Computed values

- gas-phase dissociative electron attachment e⁻ + LaMe2 → LaMe + CH3⁻: ωB97M-V//ωB97X-D3(BJ) (remark: not checked against measurements) minimum energy thermochemically required for the reaction at 0 K 2.46 eV
- dissociative attachment process e + BiF3 → F⁻ + BiF2 in the gas phase: PBE0-D3(BJ)//ωB97X-D3(BJ) (remark: not checked against measurements) minimum energy thermochemically required for the reaction at 0 K 1.08 eV
- gas-phase ion-pair formation e⁻ + Si(vinyl)Cl → SiCl⁺ + C2H3⁻ + e⁻: ωB97M-V//ωB97X-D3(BJ) (remark: not checked against measurements) minimum energy thermochemically required for the reaction at 0 K 10.08 eV
- gas-phase ion-pair formation e⁻ + WO2(OiPr)2 → WO2(OiPr)⁻ + OiPr⁺ (rearranged) + e⁻: B2GP-PLYP-D3(BJ)//ωB97X-D3(BJ) (remark: not checked against measurements) minimum energy thermochemically required for the reaction at 0 K 8.59 eV
- the gas-phase dissociative electron attachment e⁻ + SiHF2I → SiHFI⁻ + F: B2GP-PLYP-D3(BJ)//ωB97X-D3(BJ) (remark: not checked against measurements) minimum energy thermochemically required for the reaction at 0 K 4.32 eV
- gas-phase dissociative electron attachment e⁻ + RuEt → Ru⁻ + C2H5: B2GP-PLYP-D3(BJ)//ωB97X-D3(BJ) (remark: not checked against measurements; a species has a lower, rearranged form; an atom's spin-orbit lowering may be too small) minimum energy thermochemically required for the reaction at 0 K 1.23 eV
- dissociative attachment process e + LaCl2(NCO) → Cl⁻ + LaCl(NCO) in the gas phase: CCSD(T)//ωB97X-D3(BJ) (remark: not checked against measurements) minimum energy thermochemically required for the reaction at 0 K 1.77 eV
- gas-phase ion-pair formation e⁻ + SeH(OEt) → Se(OEt)⁺ + H⁻ + e⁻: CCSD(T)//ωB97X-D3(BJ) (remark: not checked against measurements) minimum energy thermochemically required for the reaction at 0 K 10.83 eV
- gas-phase ion-pair formation e⁻ + IrCp(C2H4)(CO) → IrCp(CO)⁻ + C2H4⁺ + e⁻: B2GP-PLYP-D3(BJ)//ωB97X-D3(BJ) (remark: not checked against measurements) minimum energy thermochemically required for the reaction at 0 K 11.35 eV
- the gas-phase dissociative ionization e⁻ + HfF2Cl2 → HfFCl2 + F⁺ + 2 e⁻: CCSD(T)//ωB97X-D3(BJ) (remark: not checked against measurements) minimum energy thermochemically required for the reaction at 0 K 24.22 eV
- the gas-phase dissociative ionization e⁻ + Si(OH)2(OEt) → Si(OH)2 + OEt⁺ (rearranged) + 2 e⁻: B2GP-PLYP-D3(BJ)//ωB97X-D3(BJ) (remark: not checked against measurements) minimum energy thermochemically required for the reaction at 0 K 9.17 eV
- gas-phase dissociative electron attachment e⁻ + GaH3(NHMe2) → GaH3⁻ + HNMe2: PBE0-D3(BJ)//ωB97X-D3(BJ) (remark: not checked against measurements) minimum energy thermochemically required for the reaction at 0 K 0.69 eV
- the gas-phase ion-pair formation e⁻ + ReO2(OH) → ReO(OH)⁺ + O⁻ + e⁻: ωB97M-V//ωB97X-D3(BJ) (remark: not checked against measurements) minimum energy thermochemically required for the reaction at 0 K 13.84 eV
- gas-phase DI process e⁻ + Nb(SH)4 → 2e⁻ + Nb(SH)3⁺ + SH: PBE0-D3(BJ)//ωB97X-D3(BJ) (remark: not checked against measurements) minimum energy thermochemically required for the reaction at 0 K 10.85 eV
- gas-phase dissociative ionization e⁻ + Ti(NH2)2(NMe2)2 → Ti(NH2)2(NMe2) + NMe2⁺ + 2 e⁻: B2GP-PLYP-D3(BJ)//ωB97X-D3(BJ) (remark: not checked against measurements; a ground state's spin is unsure; the ion is taken intact, though it has a lower isomer) minimum energy thermochemically required for the reaction at 0 K 12.25 eV
- gas-phase dissociative electron attachment e⁻ + AlCl(NMe2)2 → Al(NMe2)2 + Cl⁻: ωB97M-V//ωB97X-D3(BJ) (remark: not checked against measurements) minimum energy thermochemically required for the reaction at 0 K 1.78 eV